At the hybrid DFT (HSE06) level, VAlSr2O6 [#225] (remark: doubtful) shows a hole mass (harmonic mean over directions) of 1.054 m_e.
According to DFT (PBEsol), Cs4SiGeS6 [#8] (remark: doubtful) has a hole mass (harmonic mean over directions) of 1.817 m_e.
At the DFT (LDA) level, Li2InGaTe4 [I-4] shows a hole mass (harmonic mean over directions) of 0.345 m_e.
According to DFT (PBEsol), LiNbF6 [Fm-3m] (remark: doubtful) has a hole mass (harmonic mean over directions) of 3.729 m_e.
According to hybrid DFT (HSE06), Li5HBr3F [#8] (remark: doubtful) has a hole mass (harmonic mean over directions) of 0.840 m_e.
At the optB88-vdW level, HfNF [#166] shows a hole mass (harmonic mean over directions) of 1.366 m_e.
According to DFT (PBEsol), LuSbO4 [#15] (remark: doubtful: two programs disagree under PBEsol) has a hole mass (harmonic mean over directions) of 3.126 m_e.
At the DFT (r2SCAN) level, HgAg2GeS2Se2 [#42] (remark: doubtful: the gap is so narrow that the bands may be inverted) shows a hole mass (harmonic mean over directions) of 0.140 m_e.
According to DFT (r2SCAN), LiKO [#139] (remark: doubtful) has a hole mass (harmonic mean over directions) of 4.057 m_e.
According to LAK, SrBaK2I6 [#146] has a hole mass (harmonic mean over directions) of 1.111 m_e.
At the DFT (PBEsol) level, SnSrLi2TeSe3 [#8] shows a hole mass (harmonic mean over directions) of 0.570 m_e, a shear modulus (Hill average) of 14.91 GPa, a Young's modulus (Hill average) of 38.48 GPa, a highest zone-centre vibration of the computed cell of 345.7 cm⁻¹, an energy of mixing from Li2SrSnSe4 and Li2SrSnTe4 in the I-42m structure of 8.749 meV/atom and a Poisson's ratio (Hill average) of 0.290.
At the DFT (r2SCAN) level, NbCsI6 [#166] shows a hole mass (harmonic mean over directions) of 1.545 m_e.
According to DFT (r2SCAN), cadmium pyroantimonate [#12] has a hole mass (harmonic mean over directions) of 2.092 m_e, a shear modulus (Hill average) of 25.03 GPa, a Young's modulus (Hill average) of 68.70 GPa, a Poisson's ratio (Hill average) of 0.372 and a longitudinal speed of sound in a polycrystal of 4.678 km/s.
According to r2SCAN+D3(BJ), Lu2H2ClI3 [#156] has a hole mass (harmonic mean over directions) of 1.081 m_e.
According to DFT (PBEsol), Cd2GeTe4 [#82] has a hole mass (harmonic mean over directions) of 0.137 m_e.
At the mBJ level, PtTeO3 [#11] shows a hole mass (harmonic mean over directions) of 1.802 m_e.